First-principles data

CaAg2S2 (#164), (11-20) facet, 8.3 Å thin film by HSE → ionization energy 5.2 eV
ordered Mg2In2.5Ga0.5 (#123) by r²SCAN → formation energy -0.1 eV/atom
NaCaClBr2 (Cmcm), (100) surface, 6.2 Å film by HSE → ionization energy 6.4 eV
CrAg7 (#225), neutral Ag vacancy defect (next to 10 Ag and 2 Cr), 32-site supercell by PBEsol+DMFT → largest lasting moment of a d shell in the paramagnet 4.662 μB, largest instantaneous moment of a d shell 4.700 μB
AgCd2AlS4 (#121), (100) facet, 14.3 Å thin film by r2SCAN+D3(BJ)-ATM → surface energy 0.8 J/m2
Pb2CdSTe2 (#164), (11-20) facet, 8.7 Å thin film by PET-MAD-S 1.6 (machine-learned potential) → surface energy 0.2 J/m2
BaSc2S3 (#164), (11-20) facet, 3.8 Å thin film by SevenNet-0 (machine-learned potential) → surface energy 0.4 J/m2
Sn3CuO4, As dopant on an O site (next to 1 Cu) in a sheet, doped with 25% arsenic by r²SCAN → density of states within about 0.4 eV of the Fermi level 0.254 states/eV per atom
BiAlO3 (P4mm), Sb substituting for Bi, 1 in 8 by LDA (remark: doubtful: it includes the strain energy of another functional's geometry) → substitution energy 0.3 eV
Zr3PtPd2Al3 (#189), (10-10) facet, 6.0 Å thin film by GGA-PBEsol → surface energy 2.1 J/m2
Sr4Cu3Ga (#25), neutral Sr vacancy defect (next to 6 Cu, 1 Ga and 6 Sr), 32-site supercell by r2SCAN+SOC → density of states within about 0.4 eV of the Fermi level 0.631 states/eV per atom
ordered Ca3Ga0.5Al0.5, thin film exposing the (100) face, approximately 13 Å in thickness, {110}-oriented in the parent tetragonal frame, cadmium in place of the outermost aluminum by HISS+SOC → work function 3.0 eV
LaBiO2Se (#11), (010) facet, 4.1 Å thin film by HSEsol+SOC → calculated band gap 3.0 eV
beta-tungsten, Si on a lattice site (12-fold site), substituted fraction x = 1/32 by HSE (remark: doubtful) → substitution energy 0.3 eV
VTa4NbC6 (P3m1), neutral Nb vacancy, 48-atom cell by GGA-PBEsol → density of states within about 0.4 eV of the Fermi level 0.325 states/eV per atom
Ag3PtAu4Al8 (#1) by r²SCAN (remark: doubtful: the cell and its end members may not have kept one structure) → energy of mixing from AgAuAl2 and PtAuAl2 in the P-1 structure 1.414 meV/atom
Sc2AgGa2 (#127), neutral interstitial H, 30-site supercell by rev-vdW-DF2 → density of states within about 0.4 eV of the Fermi level 0.601 states/eV per atom
SrAl2Se4 (Cccm) by M08-SO → calculated widest gap near the Fermi level 5.495 eV, calculated gap between filled and empty levels 5.495 eV
Ga3Al2B3P8 (#16), Sn dopant on a Ga site (site 2 of 2), substituted fraction x = 1/6 by MACE-MPA-0+D3(BJ) (machine-learned potential) → substitution energy 0.9 eV
La2Y3ScTe6 (P-1), neutral La vacancy, 36-atom cell by r²SCAN → mean outward shift of the defect site's first shell of neighbours -0.115 Å, largest shift of a host atom 0.135 Å
Fe5Pt3PdNi (#99) by GGA-PBEsol → density of states within about 0.2 eV of the Fermi level 0.688 states/eV per atom, spin polarisation near the Fermi level -45.42 %, shear modulus (Hill average) 108.6 GPa, Young's modulus (Hill average) 280.1 GPa, elastic constant C11 423.4 GPa, elastic constant C12 85.88 GPa
Ba2FeBiO6 (I4/mmm), neutral H interstitial, 30-atom cell, from the pure elements by GGA-PBEsol (remark: not the ground state) → formation energy -0.5 eV
HfZr4MoN6 (P3m1), Pb substituting for Zr (site 1 of 4), 1 in 16 by HISS → density of states within about 0.4 eV of the Fermi level 0.235 states/eV per atom
ordered Ge0.25Si0.75 (#25), neutral Si vacancy defect (next to 2 Ge and 2 Si), Ge-rich case, periodic cell with 32 atoms by GGA-PBEsol → formation energy 2.9 eV